Simulation summary

| Formula | System | Method | Remark | Result |
|---|---|---|---|---|
| substitutional In at the Ti site 4.0 Å below the Al-terminated Al$_{3}$Ti(110) surface | - | rev-vdW-DF2 | this method missed its lab check on pure metals | substitution energy (In taken from gaseous InH3 minus 3/2 H2, Ti returned to solid Ti) 0.04 eV |
| single copper atom substituted into the molybdenum lattice 4.6 Å beneath the (100) face | - | rev-vdW-DF2 | this method missed its lab check on pure metals | substitution energy (Cu taken from solid Cu, Mo returned to solid Mo) 1.29 eV |
| substitutional Ru on the Mo site in amorphous Mo$_{2}$C | sample mean, one value per site | PBEsol on r²SCAN geometries | not checked against measurements; a learned potential made the glass | substitution energy (against bulk Ru and bulk Mo) 0.26 eV |
| Mg in place of one Si atom 4.4 Å below the Si-terminated tetragonal MoSi2(112) surface | - | BEEF-vdW on rescaled rev-vdW-DF2 geometries | the same calculation in rev-vdW-DF2 missed its lab check on pure metals | substitution energy (Mg taken from solid Mg, Si returned to solid Si) 1.48 eV |
| substitutional Sb at the Ni site 0.7 Å below the Si-terminated NiSi$_{2}$(111) surface | relaxed Sb position: off-site | BEEF-vdW on rescaled rev-vdW-DF2 geometries | the same calculation in rev-vdW-DF2 missed its lab check on pure metals | substitution energy (Sb taken from gaseous SbH3 minus 3/2 H2, Ni returned to ferromagnetic solid Ni) -0.20 eV |
| As in place of one Ni atom 0.5 Å below the Ni/Si-terminated NiSi(111) surface | axes b < a < c, As relaxes off the site | RPBE on rescaled rev-vdW-DF2 geometries | the same calculation in rev-vdW-DF2 missed its lab check on pure metals | substitution energy (As taken from gaseous AsH3 minus 3/2 H2, Ni returned to ferromagnetic solid Ni) 0.31 eV |
| single tungsten atom substituted into the ruthenium lattice 3.0 Å beneath the (10$\bar{1}$0) face | - | rev-vdW-DF2 | this method missed its lab check on pure metals | substitution energy (W taken from solid W, Ru returned to solid Ru) -0.44 eV; segregation energy (from the like site 4.6 Å deep, negative if this site is favored) -0.18 eV |
| substitutional B atom in the top layer of Ti(0001) | - | BEEF-vdW on rescaled rev-vdW-DF2 geometries | the same calculation in rev-vdW-DF2 missed its lab check on pure metals; magnetic, but relaxed without spin | substitution energy (B taken from gaseous BH3 minus 3/2 H2, Ti returned to solid Ti) -0.88 eV; segregation energy (from the like site 4.5 Å deep, negative if this site is favored) -0.54 eV |